DFT results

Calculations on MoBr$_4$ on Si-terminated Mo$_3$Si(110) with a preadsorbed CH$_3$ density of 7.4 × 10¹⁴ cm⁻² (1.35 nm² cell) with rev-vdW-DF2 (remark: the layer has a lower arrangement that the search missed) yield a longest intra-adsorbate Mo-Br bond length of 2.40 Å.